Calculated properties

U2Nb (space group P6/mmm) by LDA+SOC => enthalpy of formation 0.01 eV/atom